{"compound": "InGaSe3", "space_group": "C2/m", "system": "sheet, 1 layer", "method": "r²SCAN", "E_vac − E_CBM [eV]": 4.81}
{"compound": "Dion–Jacobson CsBiNb2O7", "system": "neutral O self-interstitial (O_{i}), 44-atom supercell, elemental reference states", "method": "GGA-PBEsol", "formation enthalpy [eV]": 0.46}
{"compound": "Zn4TeSSe2", "space_group": "Pm", "method": "Stillinger-Weber (force field)", "cell volume per atom [Å3/atom]": 23.6}
{"compound": "Cu4ZnAl", "space_group": "C2/m", "method": "HSE", "density of states within about 0.2 eV of the Fermi energy [states/eV per atom]": 0.215}
{"compound": "BaRuIn3", "space_group": "R-3m", "system": "Ru-site Ir (Ir_{Ru}), site fraction 1/7", "method": "HSE", "substitution energy E_sub [eV]": -0.36}
{"compound": "ordered SnS1.6Se0.4", "space_group": "P-3m1", "system": "neutral Se-on-S antisite (Se_{S}) (site 1 of 4), 45-atom supercell, elemental reference states", "method": "r2SCAN+rVV10", "formation enthalpy [eV]": 0.25}
{"compound": "AuInTe2", "system": "neutral Te-on-In antisite (Te_{In}) in a sheet, cell size N_atoms = 32", "method": "HSE", "computed width of the largest electronic gap close to E_F [eV]": 1.024, "computed gap between the highest occupied and lowest unoccupied levels [eV]": 1.024, "net spin magnetisation per cell [μB]": 1, "largest local magnetic moment (spin contribution) [μB]": 0.347}
{"compound": "MoO3", "space_group": "P4/nmm", "method": "GGA-PBEsol", "incompressibility [GPa]": 121}
{"compound": "MoRuAl", "space_group": "I4mm", "system": "(110) surface, 8.3 Å film", "method": "GGA-PBEsol", "E_vac − E_F [eV]": 4.66}
{"compound": "Ba3ZnN2O", "space_group": "P4/mmm", "method": "GGA-PBEsol", "cell volume per atom [Å3/atom]": 21.4}
{"compound": "Ba3SiO5", "space_group": "P-43m", "method": "r2SCAN+D4", "computed width of the largest electronic gap close to E_F [eV]": 3.471, "computed gap between the highest occupied and lowest unoccupied levels [eV]": 3.471}
{"compound": "La8Rh3Co", "space_group": "R-3m", "system": "neutral La vacancy (V_{La}) (next to 3 Rh), 24-atom supercell, elemental reference states", "method": "r²SCAN", "formation enthalpy [eV]": 2.28}
{"compound": "AgIn5(110) surface", "space_group": "P4/mmm", "system": "film 9.2 angstroms in thickness", "method": "rMS-RPBEl", "E_vac − E_F [eV]": 3.86}
{"compound": "MgRuGa2(010) surface", "space_group": "P21/c", "system": "film 11.1 angstroms in thickness", "method": "DFT-LDA", "density of states within about 0.2 eV of the Fermi energy [states/eV per atom]": 0.553}
{"compound": "beta-Ti3Au", "system": "Au-site Ir (Ir_{Au}), site fraction 1/8", "method": "GGA-PBEsol", "density of states within about 0.4 eV of the Fermi energy [states/eV per atom]": 1.105}
{"compound": "Cs2CaCd2S4", "space_group": "C2/m", "system": "(010) surface, 4.2 Å film", "method": "DFT-LDA", "remark": "doubtful: it includes the strain energy of another functional's geometry", "surface energy σ [J m-2]": 0.55}
{"compound": "Ca2PdH4", "space_group": "I4/mmm", "system": "neutral Pd vacancy, 35-atom cell", "method": "GGA-PBEsol", "computed width of the largest electronic gap close to E_F [eV]": 1.035, "computed gap between the highest occupied and lowest unoccupied levels [eV]": 1.035}
{"compound": "MgHgSe2", "space_group": "I-42d", "system": "neutral Hg-on-Mg antisite, 32-atom cell, from the pure elements", "method": "DFT-LDA", "remark": "doubtful: it includes the strain energy of another functional's geometry", "formation enthalpy [eV]": 2.05}
{"compound": "MoGeO2(11-20) surface", "space_group": "R-3m", "system": "film 4.2 angstroms in thickness", "method": "r²SCAN", "E_vac − E_F [eV]": 3.80}
{"compound": "MgHf2Ir3(101) surface", "space_group": "P4/mmm", "system": "film 9.0 angstroms in thickness", "method": "mBEEF", "computed energy band gap [eV]": 0.00}
{"compound": "MnRuSe2", "space_group": "P-4m2", "system": "isolated sheet, thickness 1 layer", "method": "rVV10", "average nearest-neighbor distance ⟨d_NN⟩ [Å]": 2.468, "thickness between the outermost atoms [Å]": 3.138, "unit cell dimension a [Å]": 3.810}
{"compound": "Hg2PCl2", "space_group": "C2/m", "system": "Hg-site Ag (Ag_{Hg}) (next to 1 Cl and 1 P), site fraction 1/12", "method": "r²SCAN", "substitution energy E_sub [eV]": 0.92}
{"compound": "ScPd4Au5", "space_group": "P-1", "system": "(001) surface, 6.1 Å film", "method": "r2SCAN+SOC", "E_vac − E_F [eV]": 5.02}
{"compound": "YZn2Al2", "space_group": "I4/mmm", "method": "GAM", "formation energy from the elements [eV per atom]": -0.13}
{"compound": "K2Na2ZnCd3Bi2Sb2", "space_group": "Cm", "method": "PET-OMat-S (machine-learned potential)", "Hill-averaged shear modulus G_H [GPa]": 10.10, "VRH Young's modulus [GPa]": 25.77, "max. Γ phonon freq. (computed cell) [cm⁻¹]": 168.7, "ΔH_mix relative to KNaCd2BiSb (P3m1) and KNaZn2BiSb (P3m1) [meV per atom]": 3.526, "ν_H": 0.275, "longitudinal wave velocity of the polycrystalline aggregate [km s⁻¹]": 2.514}
{"compound": "La4RuIr(010) surface", "space_group": "Cmmm", "system": "film 14.2 angstroms in thickness", "method": "r2SCAN+SOC", "E_vac − E_F [eV]": 2.67}
{"compound": "Ga2AlNAs2(010) surface", "space_group": "Cm", "system": "film 3.7 angstroms in thickness", "method": "HISS", "remark": "doubtful: it includes the strain energy of another functional's geometry", "surface energy σ [J m-2]": 0.50}
{"compound": "NbRu6Al5", "space_group": "C2/m", "method": "r²SCAN", "unit cell dimension a [Å]": 7.389, "b [Å]": 12.77, "lattice parameter c [Å]": 4.270}
{"compound": "Ir2RhGa4", "space_group": "I4/mmm", "method": "HSE", "density of states within about 0.4 eV of the Fermi energy [states/eV per atom]": 0.318}
{"compound": "Ca3Bi2Sb", "space_group": "P-31m", "system": "neutral Ca-on-Sb antisite, 36-atom cell, from the pure elements", "method": "SOGGA", "remark": "doubtful: it includes the strain energy of another functional's geometry", "formation enthalpy [eV]": 0.70}
{"compound": "scheelite-type BaWO4", "system": "W-site Mg (Mg_{W}), dopant: Mg, 25%", "method": "AM05", "net spin magnetisation per cell [μB]": 4, "largest local magnetic moment (spin contribution) [μB]": 0.749}
{"compound": "SnSiBi2Te6", "space_group": "P31m", "method": "TASK", "hole effective mass (harmonic mean over directions) [m0]": 0.419}